Computed values

Calculations on Ge3Si2C (P3m1, No. 156) with DFT-PBEsol (remark: without LO-TO splitting) yield a highest optical phonon frequency at Γ of 739 cm-1. Calculations on K3F2Br (Immm) with SevenNet-0 (machine-learned potential) (remark: without LO-TO splitting) yield a highest optical phonon frequency at Γ of 215 cm-1. Calculations on MgMoN2 (P63/mmc, No. 194) (at 3 GPa) with PET-OMAD-S (machine-learned potential) (remark: without LO-TO splitting) yield a highest optical phonon frequency at Γ of 804 cm-1. With PET-OMat-S (machine-learned potential), we obtain for PdNi2AgSn2 (Cmmm, No. 65) (+2.4% biaxial strain in the (100) plane) (remark: without LO-TO splitting) a highest optical phonon frequency at Γ of 217 cm-1. Calculations on LiGa2Ge (P4/mmm, No. 123) with DFT-PBEsol (remark: without LO-TO splitting) yield a highest optical phonon frequency at Γ of 301 cm-1. Calculations on Mo2ZnC (P-6m2) with PET-OMAD-S (machine-learned potential) (remark: without LO-TO splitting) yield a highest optical phonon frequency at Γ of 678 cm-1. With DFT-PBEsol, we obtain for CsKWO2F4 (Cm) (+3% biaxial strain in the (001) plane) (remark: without LO-TO splitting) a highest optical phonon frequency at Γ of 869 cm-1. With GFN1-xTB (tight binding), we obtain for B2NP (P-4m2, No. 115) (remark: without LO-TO splitting) a highest optical phonon frequency at Γ of 945 cm-1.